Computed values

a 5-atom Mo cluster on bare TaC(100) (unreacted with the surface) was studied in RPBE (remark: the same calculation in r2SCAN+rVV10 missed its lab check), where its energy of the heaped or upright form less the flat-lying form equals -0.34 eV.
cluster of 5 Co atoms on Ta(110) (unreacted with the surface) was studied in r2SCAN+rVV10 (remark: this method missed its lab check; its magnetic state differs between methods), where its energy of the heaped or upright form less the flat-lying form equals 1.03 eV.
Within RPBE, Ag_3 on F-terminated TiN(111), F filling every site of the next N layer (unreacted with the surface) (remark: the same calculation in r2SCAN+rVV10 missed its lab check; an idealized termination) is found to have an energy of the heaped or upright form less the flat-lying form of -0.09 eV.
Within r2SCAN+rVV10, Co_6 cluster on graphene (unreacted with the surface) (remark: this method missed its lab check) is found to have an energy of the heaped or upright form less the flat-lying form of -2.47 eV.